Calculated properties

According to transition-state theory on r²SCAN+rVV10, bis(cyclopentadienyl)dimethylhafnium adsorbed on a-SiO2 with an OH site density of 4.1 sites/nm² (1.45 nm² cell) (remark: not checked against measurements; one patch of a glass that a learned potential made; the slab has a lower form) has an Ea(molecular desorption, 250 °C) in the Arrhenius rate law of 1.08 eV, a log10(ν_des / s⁻¹) for desorption of the intact molecule at 250 °C of 18.1, a log10 k_des (k_des in s⁻¹) for desorption of the intact molecule at 150 °C of 5.3, a log10 k_des (k_des in s⁻¹) for desorption of the intact molecule at 250 °C of 7.8, a log10 k_des (k_des in s⁻¹) for desorption of the intact molecule at 350 °C of 9.4 and a log10 k_des (k_des in s⁻¹) for desorption of the intact molecule at 450 °C of 10.6.
According to transition-state theory on rev-vdW-DF2//r²SCAN+rVV10, Mo(CO)6 adsorbed on a full inhibitor layer of butylamine (bound by BuNH2 + OH* → C4H10N* + H2O; 3.6 per nm²), less one molecule per cell, on a-Al2O3 with an OH site density of 7.2 sites/nm² (1.11 nm² cell) (remark: not checked against measurements; one patch of a glass that a learned potential made; the slab has a lower form; with estimated vibrations) has an Ea(molecular desorption, 250 °C) in the Arrhenius rate law of 0.42 eV, a log10 k_des (k_des in s⁻¹) for desorption of the intact molecule at 150 °C of 11.4, a log10 k_des (k_des in s⁻¹) for desorption of the intact molecule at 250 °C of 12.4 and a log10 k_des (k_des in s⁻¹) for desorption of the intact molecule at 350 °C of 13.0.
At the transition-state theory on optB88-vdW//r²SCAN+rVV10 level, RuO4 adsorbed on a full inhibitor layer of methanesulfonic acid (bound by MeSO3H → CH3SO3* + ½ H2; 5.7 per nm²), less one molecule per cell, on bare Ru(0001) (1.57 nm² cell) (remark: not checked against measurements; its electronic state is in doubt; with estimated vibrations) shows an Ea(molecular desorption, 250 °C) in the Arrhenius rate law of 2.91 eV, a log10 k_des (k_des in s⁻¹) for desorption of the intact molecule at 150 °C of -17.0, a log10 k_des (k_des in s⁻¹) for desorption of the intact molecule at 250 °C of -10.3 and a log10 k_des (k_des in s⁻¹) for desorption of the intact molecule at 350 °C of -5.8.
At the transition-state theory on optB88-vdW//r²SCAN+rVV10 level, tetrakis(dimethylamido)hafnium adsorbed on a full inhibitor layer of pyridine (bound by pyridine → C5H4N* + ½ H2; 4.7 per nm²), less one molecule per cell, on clean (110) facet of W (1.48 nm² cell) (remark: not checked against measurements; with estimated vibrations) shows an Ea(molecular desorption, 250 °C) in the Arrhenius rate law of 0.92 eV, a log10 k_des (k_des in s⁻¹) for desorption of the intact molecule at 150 °C of 8.1, a log10 k_des (k_des in s⁻¹) for desorption of the intact molecule at 250 °C of 10.2 and a log10 k_des (k_des in s⁻¹) for desorption of the intact molecule at 350 °C of 11.6.
At the transition-state theory on ωB97M-V//r²SCAN+rVV10 level, (cyclopentadienyl)tris(dimethylamido)hafnium adsorbed on a full inhibitor layer of acetic acid (bound by AcOH + NH2* → C2H3O2* + NH3; 4.3 per nm²), less one molecule per cell, on amorphous Si3N4 with 4.3×10¹⁴ cm⁻² NH2 and 4.3×10¹⁴ cm⁻² NH (1.16 nm² cell) (remark: not checked against measurements; one patch of a glass that a learned potential made; the slab has a lower form; with estimated vibrations) shows an Ea(molecular desorption, 250 °C) in the Arrhenius rate law of 0.99 eV, a log10 k_des (k_des in s⁻¹) for desorption of the intact molecule at 150 °C of 7.2, a log10 k_des (k_des in s⁻¹) for desorption of the intact molecule at 250 °C of 9.5 and a log10 k_des (k_des in s⁻¹) for desorption of the intact molecule at 350 °C of 11.0.